With PET-OMat-S (machine-learned potential), we obtain for monoclinic Pb4AsI5 [C2/m, no. 12] a volume of 41.9 Å³/atom.
Calculations on monoclinic VHfSi2O7 [C2, no. 5] with PET-OMat-S (machine-learned potential) yield a volume of 12.0 Å³/atom.